HSE06 hybrid DFT predicts that BiGa7Si8O28 (space group P1) has a calculated fundamental gap including spin–orbit effects of 4.89 eV.
HSE06 hybrid DFT predicts that Ca16Bi31ScO64 (space group No. 8) has a calculated fundamental gap including spin–orbit effects of 2.82 eV.
HSE06 hybrid DFT predicts that Ba2Ag2HfSe5 (space group No. 12) has a calculated fundamental gap including spin–orbit effects of 0.92 eV.
r2SCANh predicts that Zn16ZrGe8Si7N32 (space group No. 1) has a calculated fundamental gap including spin–orbit effects of 3.91 eV, a density ρ of 5.61 g cm⁻³ and a ΔE vs. competing phases of 23 meV atom⁻¹.
r2SCANh predicts that Be8Cd8Sn16AsP31 (space group No. 1) has a calculated fundamental gap including spin–orbit effects of 1.63 eV, a density ρ of 4.51 g cm⁻³ and a ΔE vs. competing phases of 31 meV atom⁻¹.
HSE06 hybrid DFT gives BaCa7Hf12O32 (space group No. 8) a calculated fundamental gap including spin–orbit effects of 5.82 eV.
HSE06 hybrid DFT gives Pb7SiO16 (space group No. 71) a calculated fundamental gap including spin–orbit effects of 0.25 eV.
r2SCANh predicts that BaPb7Zr4Ti4O24 (space group No. 42) has a calculated fundamental gap including spin–orbit effects of 3.29 eV, a density ρ of 7.78 g cm⁻³ and a ΔE vs. competing phases of 33 meV atom⁻¹.